Calculated properties

Within r2SCAN meta-GGA, Zr4TeSe3 (space group I4mm, No. 107) is found to have a theoretical energy band gap of 0.00 eV.
Within PET-OMAD-S+D3(BJ) (machine-learned potential), H2InCl5 (space group P1, No. 1) is found to have a formation energy per atom of -0.84 eV atom⁻¹.
Within r2SCAN meta-GGA, Cd3MgSTe3 (space group Pm, No. 6) is found to have a min. optical phonon freq. at Γ (imag. as negative) of 28.88 cm⁻¹.
Ca2C3 (space group C2/m, No. 12) was studied in GGA-PBEsol (remark: without LO-TO splitting), where its highest phonon wavenumber at q = 0 (without LO–TO splitting) equals 1669 cm⁻¹.
Within r2SCAN meta-GGA, NbZrSb (space group I4/mmm, No. 139) (biaxially strained by +2% in the (100) plane, cell otherwise fixed) is found to have a DOS near EF (about ±0.2 eV) of 0.559 states/eV per atom, a total energy per atom referenced to zero strain of 15.17 meV per atom and an average of the two in-plane principal stresses (tension taken as positive) of 5.431 GPa.
NbZrC2 (space group R3m, No. 160) was studied in HSE06 hybrid DFT, where its formation energy per atom equals -0.58 eV atom⁻¹.
Within GGA-PBEsol, GaAlB2N4 (space group R3m) (+1% biaxial strain in the (0001) plane) is found to have a min. optical phonon freq. at Γ (imag. as negative) of 123.4 cm⁻¹, a mean phonon thermal conductivity κph at a temperature of 300 K of 17.60 W/mK, a κ_lat ⊥ c at 300 K of 19.80 W/mK and a mean phonon thermal conductivity κph at 300 K, excluding phonon-isotope scattering of 17.99 W/mK.
Al8P3As4Sb (space group Pm) was studied in PBEsol0, where its theoretical minimum direct energy gap equals 1.946 eV.